r2SCAN+U gives Ca2Mn9O13 (P-1) a net magnetic moment of 0.00 μB per atom. r²SCAN predicts that the Nb-Co-Ga compound NbCoGa (R3m) has a net magnetic moment of 0.00 μB per atom. r2SCAN+rVV10 predicts that Pa2H2SeS2 (R-3m) has a net magnetic moment of 0.29 μB per atom. r2SCAN+U gives perovskite-type copper(II) tantalate (Pmmm) a net magnetic moment of 0.00 μB per atom. r2SCAN+rVV10 gives Ba₃NaS₆U (No. 167) a net magnetic moment of 0.00 μB per atom. r²SCAN predicts that the Ti-Bi compound Ti$_5$Bi (Cmmm) has a net magnetic moment of 0.00 μB per atom. r2SCAN+U gives the rubidium chromium fluoride Rb$_3$CrF$_6$ (Fm-3m) a net magnetic moment of 0.30 μB per atom. r2SCAN+U gives Ba2CrMoO6 (I4/mmm) a net magnetic moment of 0.00 μB per atom. r²SCAN gives the strontium silver oxide Sr$_3$AgO$_4$ (P4/mmm) a net magnetic moment of 0.00 μB per atom. r²SCAN gives the copper nickel sulfide CuNiS$_2$ (P-4m2) a net magnetic moment of 0.00 μB per atom. r2SCAN+U gives the uranium zirconium fluoride UZr$_2$F$_{12}$ (C2/m) a net magnetic moment of 0.00 μB per atom. r²SCAN predicts that the tantalum chromium aluminum carbide Ta$_3$CrAl$_2$C (Fd-3m) has a net magnetic moment of 0.27 μB per atom. r²SCAN predicts that Cu6ZnO8 (Fm-3m) has a net magnetic moment of 0.13 μB per atom. r2SCAN+U gives the copper nickel oxide CuNiO$_2$ (P6$_3$/mmc) a net magnetic moment of 0.25 μB per atom. r²SCAN gives Cr4Mn (C2/m) a net magnetic moment of 0.00 μB per atom. r2SCAN+U+rVV10 gives CoMoSeO$_6$ (P2$_1$2$_1$2) a net magnetic moment of 0.00 μB per atom.